Calculated properties

When a Zn atom (bonded to 4 O at 1.95 to 2.02 Å) in amorphous InGaZnO4 of low density (4.75 g/cm³) (defect-free, quenched sample 6) is calculated with r²SCAN (remark: such values missed their lab check; a learned potential made the glass), the C_Q (e²qQ/h) of ⁶⁷Zn is -11.5 MHz and the asymmetry η_Q of the quadrupole coupling tensor is 0.79.
When gaseous GeH3(CF3) (name: (trifluoromethyl)germane) is calculated with B2GP-PLYP-D3(BJ)//ωB97X-D3(BJ) (remark: not checked against measurements), the VIE is 11.92 eV and the IE_ad is 10.47 eV.